{"compound": "C₂H₅* on Rh(111) at an acac precoverage of 1.9 nm⁻²", "system": "1.57 nm² cell, acac: acetylacetonate", "method": "RPBE//rev-vdW-DF2", "remark": "the same calculation in rev-vdW-DF2 missed its lab check on clean surfaces; the clean surface's cell may differ in width", "adsorption energy penalty vs. the clean surface (positive = weaker binding) [eV]": 0.21}
{"compound": "CH3O adsorbed on Mo(110) precovered with 1.7 C6H6 per nm²", "system": "1.75 nm² cell", "method": "r²SCAN+rVV10//rev-vdW-DF2", "remark": "the same calculation in rev-vdW-DF2 missed its lab check on clean surfaces; the clean surface's cell may differ in width", "adsorption energy penalty vs. the clean surface (positive = weaker binding) [eV]": 0.14}
{"compound": "HF on the (0001) surface of ruthenium precovered with 11.8 fluorine atoms per nm²", "system": "1.02 nm² cell", "method": "r²SCAN+rVV10//rev-vdW-DF2", "remark": "the same calculation in rev-vdW-DF2 missed its lab check on clean surfaces; an adsorbed state may be short-lived; it binds differently on the clean surface", "adsorption energy penalty vs. the clean surface (positive = weaker binding) [eV]": -0.40}
{"compound": "CH3OH adsorbed on Ir(111) precovered with 1.9 acac per nm²", "system": "1.61 nm² cell, acac: acetylacetonate", "method": "optB88-vdW//rev-vdW-DF2", "remark": "the same calculation in rev-vdW-DF2 missed its lab check on clean surfaces; the clean surface's cell may differ in width", "adsorption energy penalty vs. the clean surface (positive = weaker binding) [eV]": -0.13}